atomic C adsorbed on Ru(0001) precovered with 11.8 F per nm², 1.02 nm² cell by rev-vdW-DF2 (remark: this method missed its lab check on clean surfaces) → formation energy referenced to gas-phase CH<sub>4</sub> and H<sub>2</sub> 2.58 eV, adsorption energy relative to that on the clean surface (positive = destabilized) 1.48 eV
BHOC(CH<sub>3</sub>)(CHC(CH<sub>3</sub>)(O))/Mo(321) by r²SCAN+rVV10//rev-vdW-DF2 (remark: the same calculation in rev-vdW-DF2 missed its lab check) → energy of formation from BH<sub>3</sub>(g), H<sub>2</sub>O(g), CH<sub>4</sub>(g) and H<sub>2</sub>(g) 0.44 eV